First-principles data

According to DFT-r2SCAN, Al_Ga defect near the interface between amorphous Al<sub>2</sub>O<sub>3</sub> and the amorphous InGaZnO<sub>4</sub> beneath it (0.3 Å from interface 2 in a-InGaZnO<sub>4</sub>, coordinated by 5 O) (remark: one site in one model; a metastable level in HSE06; the glass itself may hold the carrier; the same calculation in HSE06 missed its lab check) has a defect level (+1/0) above E<sub>V</sub> of a-InGaZnO<sub>4</sub> of 0.55 eV.